First-principles data

YCrTeO6 (P-31c)
functional: DFT-HSE06
magnetization M: 0.00 μ_B/atom